Simulation summary

## Ru3OsTe4Se4 (C2/m)
GGA-PBEsol results
alloy formation enthalpy from the P2/m parent compounds OsTeSe and RuTeSe: 0.395 meV per atom

## RuOsTe2Se2 (C2)
vdW-DF-cx results
remark: doubtful: it includes the strain energy of another functional's geometry
alloy formation enthalpy from the P2/m parent compounds OsTeSe and RuTeSe: -1.651 meV per atom